Calculated properties

Formula & Symmetry & Case & Method & Result \\
\hline
LiCe$_2$GaS$_5$ (lithium cerium gallium sulfide) & Cmc2$_1$ & - & r2SCAN & electron effective mass along a 0.47 m0; electron mass parallel to the c-axis 1.6 m0; m$_e$*[010] 2.7 m0 \\
Zr-Ru-In compound Zr$_4$Ru$_2$In$_5$ & P2/m & - & r2SCAN & calculated band gap 0.0 eV \\
Sc$_2$ZrTiO (scandium zirconium titanium oxide) & P4/mmm & - & r2SCAN & L* 77; a* coordinate in CIELAB color space 0.00; b* value 3; CIELAB chroma C* 3 \\
K3La3PuO8 & R-3m & - & HSE06 & calculated min. direct gap 3.36 eV \\
C$_{26}$H$_{20}$N$_6$O$_{12}$ & P$\bar{1}$ & - & r²SCAN+rVV10 & distance to the convex hull 422 meV atom⁻¹; cohesive energy (E$_{coh}$) 5.03 eV/atom; density 1.65 g/cm^3 \\
C$_2$H$_4$N$_2$O$_2$ & P2$_1$/c & - & r²SCAN+rVV10 & hole band mass in a direction inclined at 2° to [001] 2.0 m0; hole effective mass along the b axis 7.6 m0; m$_h$* (2° from a*) 14 m0 \\
Ni$_8$Ga$_2$Si (nickel gallium silicide) & C2/m & - & r2SCAN & nearest-neighbour bond length d(Ni–Si) 2.35 Å; nearest-neighbour bond length d(Ni–Ga) 2.38 Å; nearest-neighbour Ni–Ni distance 2.41 Å \\
Y-Ti-Pd compound YTiPd$_6$ & P4/mmm & - & r2SCAN & mean Bader basin volume V$_{Bader}$ of Y 13.1 Å³; mean Bader basin volume V$_{Bader}$ of Ti 9.7 Å³; mean Bader basin volume V$_{Bader}$ of Pd 17.4 Å³ \\
SrFeOsO6 & P312 & - & r²SCAN+U & small-sphere absorption in water over the 400–700 nm range 8.5 μm²/μm³; small-sphere absorption in water over the 700–1350 nm range 1.9 μm²/μm³ \\
erbium rhodium boride (ErRh3B2) & P6/mmm & - & r2SCAN & nearest-neighbour bond length d(Rh–B) 2.20 Å; nearest-neighbour bond length d(Er–B) 3.10 Å \\
Sc-Ir-Pd-Al compound Sc$_3$Ir$_2$PdAl$_3$ & P$\bar{6}$2m & - & r2SCAN & unsigned quadrupole coupling constant (QCC) of Al 2.24 MHz; highest nuclear quadrupole resonance frequency of aluminum 0.605 MHz \\
Zr5Sn3S & P63/mcm & - & r2SCAN & maximum ρλ over the transport axes 44.8 ×10⁻¹⁶ Ω m² \\
BaEr$_2$Te$_4$ (barium erbium telluride) & Pnma & - & r²SCAN+rVV10 & E(VB) − E(VB−1) 0.07 eV \\
RbSnSbTe3 & P21/m & 121Sb Mössbauer spectrum & r²SCAN+rVV10 & isomer shift (IS) at the Sb site relative to InSb -7.03 mm/s; Sb quadrupole coupling constant 1.10 mm/s; EFG V$_{zz}$ (Sb) -2.50 ×10²¹ V/m²; asymmetry parameter of the electric field gradient at Sb 0.67 \\
TlPbPrBr$_6$ (thallium lead praseodymium bromide) & P$\bar{3}$1c & - & r²SCAN+rVV10 & m$_h$ (∥ ab) 0.87 m0; hole effective mass along [001] 1.3 m0 \\
La2AgAl2 & C2/m & - & r2SCAN & Re ε$_r$ at 633 nm wavelength -4.5; imaginary part of the relative permittivity at 633 nm 26 \\